Computed values

Q: What does DFT (r2SCAN) give for a PdAu6In2(001) slab (C2/m) (8.0 Å thick layer)?
A: The D(E) averaged from about 0.2 eV below to about 0.2 eV above EF is 0.348 states/eV per atom.